We ran PBE0-D3(BJ)//ωB97X-D3(BJ) on the gas-phase dissociative ionization e⁻ + Ir(SiH3)(CO) → Ir(CO)⁺ + SiH3 + 2 e⁻ (remark: not checked against measurements; includes a large, rough spin-orbit shift) and found that its thermochemical threshold energy at 0 K is 11.38 eV.
When the gas-phase reaction SiBr3CH3 → SiBr3 + CH3 is calculated with a collision-limit estimate on ωB97M(2)//PBE0-D3(BJ) with Lindemann falloff (remark: not checked against measurements), the log10 of an upper bound on the rate constant in s⁻¹ (300 °C, in 100 Pa of N2) is -16.4.
We ran harmonic transition-state theory on optB88-vdW//rev-vdW-DF2 on HCl* → Cl* + H* on Cl-precovered Mo(321) (9.0 Cl atoms/nm²) (periodic surface cell of 1.11 square nanometres) (remark: the same calculation in rev-vdW-DF2 missed its lab check on clean surfaces' barriers; the layer rearranges into a higher form than its reference, and a lower one may exist; the saddle is mainly another motion than the bond's breaking) and found that its log10 of the forward rate constant in s⁻¹ (200 °C) is 5.7, its log10 of the forward rate constant in s⁻¹ (300 °C) is 6.9, its log10 of the forward rate constant in s⁻¹ (400 °C) is 7.7, its log10 of the backward rate constant in s⁻¹ (300 °C, per site at unit coverages) is -1.3 and its log10 of the reaction probability per collision from the gas (300 °C, if the layer doesn't block it) is -5.1.
When a substitutional As impurity at the Ba site (AsBa) in tetragonal barium titanate is calculated with r2SCAN with HSE06 band edges (remark: the perfect host is probably unstable at 0 K; such peaks were too low in GaN), the emission peak if radiative (electron capture at charge +2) is 1.38 eV.
We ran ωB97M-V//r2SCAN+rVV10 on HCOOH at the OH-terminated 4H-SiC(0001) surface, one OH per topmost Si (molecularly adsorbed at 1.02 per nm²) (remark: not checked against measurements; an idealized termination) and found that its adsorption energy (negative if bound) is -0.58 eV.
We ran ωB97M-V//ωB97X-D3(BJ) on gas-phase TaO(OH)2 fragmenting into Ta(OH)2 and atomic oxygen (remark: not checked against measurements; a ground state's spin is unsure) and found that its bond dissociation energy at 0 K is 7.64 eV.
When the gas-phase oxidative addition of HCl to Ru(C6H6) to form RuH(C6H6)Cl is calculated with PW6B95-D3(BJ)//ωB97X-D3(BJ) (ωB97X-V for some structures) (remark: the same calculation in ωB97M-V missed its lab check on transition metals' reaction enthalpies), the reaction enthalpy at 298 K is -220.7 kJ/mol.
We ran rev-vdW-DF2 on Ru in place of one Nb atom 4.6 Å below the Nb(110) surface and found that its height of Ru above the clean surface's top atoms is -4.62 Å, its displacement of Ru from the lattice site is 0.04 Å, its distance from Ru to the nearest Nb is 2.77 Å, its Bader charge of Ru is -1.25 e and its largest displacement of a host atom is 0.09 Å.
When off-center O on Rh's site in RhAl (rhodium aluminide) (Pm-3m, cubic) is calculated with RPBE + defect scattering theory (remark: not checked against measurements), the residual resistivity in the dilute limit is 17.4 μΩ cm per at.%.
When an ordered monolayer of the carboxylic acid C11H5F17O2 (R-COOH → RCOO* + ½ H2, R = 1H,1H,2H,2H-perfluorodecyl) on bare Cu(111) substrate is calculated with BEEF-vdW on rev-vdW-DF2 geometries (remark: this kind of calculation missed its lab check), the packing density with the lowest energy per molecule (out of 2.6, 3.04 and 3.64) is 3.64 molecules/nm².
When polar orthorhombic (Pca21) Hf0.5Zr0.5O2 with Gd on 6.25% of the cation sites and compensating vacancies on 1.56% of the O sites (coherently strained (001) film, -1% biaxial, disorder represented by one Hf15Zr15Gd2O63 quasirandom cell, single ferroelectric domain, 1-axis long, 3-axis parallel to the fluorite-referenced polarization) is calculated with PBEsol (remark: not checked against measurements), the elastic constant C11 is 390 GPa, the elastic constant C22 is 372 GPa, the elastic constant C33 is 378 GPa, the elastic constant C23 is 133 GPa, the elastic constant C13 is 128 GPa and the elastic constant C12 is 168 GPa.
We ran r2SCAN on interstitial Fe in wurtzite GaN (P63mc) (in its lowest form at each charge) (remark: not checked against measurements) and found that its lowest principal value of the elastic dipole (positive if it expands the crystal) (charge +1, Fermi level at the valence band top) is 11.3 eV, its middle principal value of the elastic dipole (positive if it expands the crystal) (charge +1, Fermi level at the valence band top) is 16.5 eV and its highest principal value of the elastic dipole (positive if it expands the crystal) (charge +1, Fermi level at the valence band top) is 16.5 eV.
When the O-site Cl dopant in low-density a-InGaZnO4 (5.24 g/cc) (where the host O had one 1.82 Å bond to Ga and two bonds to In of 2.15 and 2.19 Å) is calculated with HSE06 (relaxed in HSE06) (remark: a learned potential made the glass; not checked against measurements; one site in one model), the reaction energy of filling the O vacancy (negative if favourable) (from ½Cl2, charge 0 when empty and +1 when filled, Fermi level at the conduction band minimum) is -2.38 eV and the reaction energy of filling the O vacancy (negative if favourable) (from ½Cl2, charge +2 when empty and +1 when filled, Fermi level at the conduction band minimum) is -3.39 eV.
We ran rev-vdW-DF2 on r2SCAN+rVV10 geometries on one Na atom on free-standing monolayer graphene with a V2 defect singly H-terminated at all 4 rim sites (remark: the same calculation in r2SCAN+rVV10 missed its lab check) and found that its binding energy (at its deepest site, against the free atom, positive if bound) is 0.80 eV, its energy relative to the free atom (at the transition state for passing through) is 1.10 eV, its energy relative to an adatom on the pristine sheet (at its deepest site) is -0.09 eV and its energy relative to an adatom on the pristine sheet (at the transition state for passing through) is 1.81 eV.
We ran r2SCAN+rVV10 on (2,4-dimethylpentadienyl)(ethylcyclopentadienyl)ruthenium adsorbed on a full inhibitor layer of acetic acid (bound by AcOH → C2H3O2* + ½ H2; 5.6 per nm²), less one molecule per cell, on bare TiN(100) (1.78 nm² cell) (remark: not checked against measurements) and found that its molecular adsorption energy (negative if bound) is -1.28 eV.
When the gas-phase dissociative electron attachment e⁻ + Ti(NH2)(NMe2)2 → Ti(NH2)(NMe2)⁻ + NMe2 is calculated with PBE0-D3(BJ)//ωB97X-D3(BJ) (remark: not checked against measurements), the thermochemical threshold energy at 0 K is 3.17 eV.
When oxygen atom at a regular site near the amorphous HfO2/amorphous In2O3 interface (4.2 Å into the amorphous In2O3 from interface 2, total charge +1, reaction: O-H → H on another O, sought towards the channel's middle) is calculated with HISS (remark: one path at one site in one model; an end point may not be fully relaxed; may include a change elsewhere in the stack; not checked against measurements), the reverse barrier is 0.47 eV.
When the fourth transition state in the aqueous cleavage of the Si-Ge bond of Si(OSiH3)2(GeH3)-GeH3 (a cluster model of SiGe under its native oxide) by F⁻ (3 further explicit waters, etchant at 1 mol/L, associative path; at this point: H transfer) is calculated with ωB97M-V/SMD//B3LYP-D4, the intrinsic atomic orbital charge on the central Si is 1.56 e and the intrinsic atomic orbital charge on the leaving Ge is -0.15 e.
When the dissociation of an isolated NbOCl molecule into NbCl and O⁻ upon capture of a free electron is calculated with r2SCAN-D4//ωB97X-D3(BJ) (remark: not checked against measurements), the thermochemical threshold energy at 0 K is 6.05 eV.
We ran PBEsol ΔSCF on r2SCAN+rVV10 geometries on a C atom (in C12H34N4Zr; bonded to 3 H and N; one of 4 alike) of reacted Zr(NEtMe)4 (turned into C12H34N4Zr (with H2 from the slab, on O)) on non-crystalline SiO2 carrying 4.1 OH per nm² of surface (at a coverage of 0.69/nm²) (remark: not checked against measurements; one small patch, and a learned potential made the glass; the surface is metastable, as it has a lower form; other products may be lower) and found that its core-level C 1s binding-energy shift (relative to C bonded to 3 H and N in gaseous Zr(NEtMe)4) is 0.55 eV.
We ran dielectric-dependent range-separated hybrid r2SCAN on P_S point defect in a free-standing Cairo-pentagonal PdS2 monolayer and found that its most stable charge with Fermi level in mid gap is 0.00 e, its highest stable charge is 1 e and its lowest stable charge is -1 e.
We ran r2SCAN+rVV10//rev-vdW-DF2 on H2O adsorbed on Rh(111) (remark: the same calculation in rev-vdW-DF2 missed its lab check; the slab's lower magnetic state isn't used) and found that its adsorption energy (negative if bound) is -0.64 eV.
We ran r2SCAN on SiGe (space group F-43m) doped with 3.7×10²⁰ cm⁻³ P occupying 1.56% of the Si sublattice (ordered alloy, periodic neutral dopants on -43m-symmetry sites, pristine r2SCAN cell) (remark: not checked against measurements) and found that its mean nearest-neighbor distance of P is 2.419 Å, its displacement of P from the lattice site is 0.00 Å and its mean nearest-neighbor distance of the replaced atom in the undoped host is 2.402 Å.
We ran PBEsol ΔSCF on r2SCAN+rVV10 geometries on an F atom (bonded to Si of the surface; F-surface Si 1.60 Å) of reacted F2 (split into 2 × F (on Si)) on (2×1)-reconstructed Si(100) surface with each dimer atom capped by one Cl (at a coverage of 0.85/nm²) (remark: other products may be lower) and found that its core-level F 1s binding energy (from the vacuum level of the adsorbate-free surface, calibrated to one measured line) is 690.97 eV.